[HSE06 configuration-coordinate curves] Ga23In13N36:Ba (20 nm thick): E_b (electron capture) = 0.0953 eV
[HSE06 configuration-coordinate curves, with band edges from PBE+U shifted to HSE06] Ga28In8N36:Ca (10 nm thick): E_b (electron capture) = 0.799 eV